YIr (Pnma)
functional: r2SCAN
electronic density of states N(EF) with SO coupling: 0.28 per eV per atom
E_coh with spin-orbit coupling: 6.01 eV/atom

Na3Pa2ZrSe6 (C2/m, monoclinic)
functional: r2SCAN
electronic density of states N(EF) with SO coupling: 0.41 per eV per atom